{"formula": "triclinic Ni₁₃Co₂", "sg": "P1̄", "xc": "r2SCAN", "mean Bader charge (Co) [e]": 0.19, "mean Bader charge (Ni) [e]": -0.03}
{"formula": "tetragonal Pt₁₂NiFe₃", "sg": "P4/mmm", "xc": "r2SCAN", "mean Bader charge (Fe) [e]": 1.05, "mean Bader charge (Ni) [e]": 0.52, "mean Bader charge (Pt) [e]": -0.31}
{"formula": "tetragonal Pt₃RuCa₂Ge₄", "sg": "P4̄m2", "xc": "r2SCAN", "mean Bader charge (Ca) [e]": 1.45, "mean Bader charge (Ru) [e]": -0.39, "mean Bader charge (Pt) [e]": -1.21, "mean Bader charge (Ge) [e]": 0.28}
{"formula": "monoclinic Ga₂La₆N", "sg": "C2/m", "xc": "r2SCAN", "mean Bader charge (La) [e]": 0.97, "mean Bader charge (Ga) [e]": -1.83, "mean Bader charge (N) [e]": -1.81}
{"formula": "monoclinic CoNaRbBr₄", "sg": "P2₁/m", "xc": "r2SCAN+U+rVV10", "mean Bader charge (Rb) [e]": 0.86, "mean Bader charge (Na) [e]": 0.89, "mean Bader charge (Co) [e]": 1.06, "mean Bader charge (Br) [e]": -0.70}
{"formula": "monoclinic C₁₅H₁₂BrClN₂O₃", "sg": "Cc", "xc": "r2SCAN+rVV10", "mean Bader charge (C) [e]": 0.25, "mean Bader charge (H) [e]": 0.16, "mean Bader charge (O) [e]": -1.21, "mean Bader charge (N) [e]": -0.84, "mean Bader charge (Br) [e]": -0.06, "mean Bader charge (Cl) [e]": -0.26}
{"formula": "monoclinic Ni₇Ti₃P₄", "sg": "C2/m", "xc": "r2SCAN", "mean Bader charge (Ti) [e]": 1.53, "mean Bader charge (Ni) [e]": -0.14, "mean Bader charge (P) [e]": -0.89}
{"formula": "orthorhombic Ta₂HfP", "sg": "Cmcm", "xc": "r2SCAN", "mean Bader charge (Hf) [e]": 1.28, "mean Bader charge (Ta) [e]": 0.28, "mean Bader charge (P) [e]": -1.85}
{"formula": "La3V2N6", "sg": "I4/mmm", "xc": "r2SCAN", "mean Bader charge (La) [e]": 1.89, "mean Bader charge (V) [e]": 1.85, "mean Bader charge (N) [e]": -1.56}
{"formula": "Sc6CS3", "sg": "P21/c", "xc": "r2SCAN", "mean Bader charge (Sc) [e]": 1.31, "mean Bader charge (C) [e]": -2.66, "mean Bader charge (S) [e]": -1.74}
{"formula": "orthorhombic CoTeO₃", "sg": "Pnma", "xc": "r2SCAN+U", "mean Bader charge (Co) [e]": 1.42, "mean Bader charge (Te) [e]": 2.36, "mean Bader charge (O) [e]": -1.26}
{"formula": "CaCoCl4", "sg": "Cmcm", "xc": "r2SCAN+U+rVV10", "mean Bader charge (Ca) [e]": 1.61, "mean Bader charge (Co) [e]": 1.25, "mean Bader charge (Cl) [e]": -0.72}
{"formula": "monoclinic C₈H₁₄O₅", "sg": "P2₁", "xc": "r2SCAN+rVV10", "mean Bader charge (C) [e]": 0.55, "mean Bader charge (H) [e]": 0.09, "mean Bader charge (O) [e]": -1.13}
{"formula": "cubic double perovskite TaGaSr₂O₆", "xc": "r2SCAN", "mean Bader charge (Sr) [e]": 1.64, "mean Bader charge (Ga) [e]": 2.05, "mean Bader charge (Ta) [e]": 2.98, "mean Bader charge (O) [e]": -1.38}
{"formula": "Hf2Cr3Si4", "sg": "P21/c", "xc": "r2SCAN", "mean Bader charge (Hf) [e]": 1.45, "mean Bader charge (Cr) [e]": 0.46, "mean Bader charge (Si) [e]": -1.07}
{"formula": "monoclinic Bi₅Ag₂Ca₅", "sg": "C2/m", "xc": "r2SCAN+rVV10", "mean Bader charge (Ca) [e]": 1.39, "mean Bader charge (Ag) [e]": -0.48, "mean Bader charge (Bi) [e]": -1.20}